FeCrO3 (R-3) was studied in r2SCAN+U, where its average Fe vibrational frequency ωav equals 245 cm-1, its average Cr vibrational frequency ωav equals 320 cm-1 and its average O vibrational frequency ωav equals 465 cm-1.